Calculated properties

* Mg₃TeO₆ (#148): r2SCAN (remark: without LO-TO splitting) highest optical phonon frequency at Γ 778 cm⁻¹